Calculated properties

According to r²SCAN+rVV10, In₂ZnSeS₃ (P1, no. 1) has a density of 4.56 g cm⁻³, a signed distance to the hull of all other phases (positive above) of 25 meV atom⁻¹ and an E_coh of 3.49 eV/atom.
According to r²SCAN+rVV10, MgCuAgSiTe₄ (I4̄, no. 82) has a density of 5.26 g cm⁻³, a signed distance to the hull of all other phases (positive above) of 28 meV atom⁻¹ and an E_coh of 3.30 eV/atom.
At the r²SCAN level, SnHf₃O₈ (P1̄, no. 2) shows a density of 9.31 g cm⁻³, a signed distance to the hull of all other phases (positive above) of 41 meV atom⁻¹ and an E_coh of 7.03 eV/atom.
According to r²SCAN+rVV10, ReThB₄ (Cmmm, no. 65) has a density of 11.51 g cm⁻³, a signed distance to the hull of all other phases (positive above) of -20 meV atom⁻¹, an E_coh of 7.19 eV/atom and a N(E_F) of 0.21 per eV per atom.